Calculated properties

| formula | symmetry | system | theory | ¹⁴N HFC principal value Aii (lowest in magnitude) [MHz] | intermediate-magnitude principal value of the ¹⁴N hyperfine tensor [MHz] | largest-magnitude principal value of the ¹⁴N hyperfine tensor [MHz] | core-polarization contribution to the ¹⁴N isotropic hyperfine coupling constant [MHz] |
|---|---|---|---|---|---|---|---|
| wurtzite AlN | P63mc | C on N's site next to Zr on Al's site, charge +1, spin 1/2, about C3v symmetry, nucleus: N with 4 Al at 1.89 to 1.90 Å, 2.94 Å from the atom with the most spin, mean of 3 alike | HSE06 hybrid DFT | 2.31 | 2.37 | 10.9 | -2.70 |